Within DFT-LDA, V_Ta^{0} in ordered LiTa0.5Nb0.5O3 (R3) (40-atom host supercell) is found to have a calculated widest DOS gap near the Fermi level EF of 2.188 eV and a calculated E_LUMO − E_HOMO of 0.000 eV.
A neutral Kr interstitial in Sn3GeS4Se4 (P-3m1) (36-atom cell) was studied in HSE06 hybrid DFT, where its calculated widest DOS gap near the Fermi level EF equals 1.101 eV and its calculated E_LUMO − E_HOMO equals 1.101 eV.
Within DFT (PBE), V_Si^{0} (site 3 of 4) in silicon (Si) (I-43m) (46-atom host supercell) is found to have a calculated widest DOS gap near the Fermi level EF of 0.252 eV and a calculated E_LUMO − E_HOMO of 0.000 eV. Experiment gives undoped Si (phase not stated) a band gap of 1.12 eV (near room temperature).
sulvanite Cu3NbS4 (P-43m) was studied in DFT (PBEsol), where its calculated widest DOS gap near the Fermi level EF equals 1.648 eV and its calculated E_LUMO − E_HOMO equals 1.648 eV.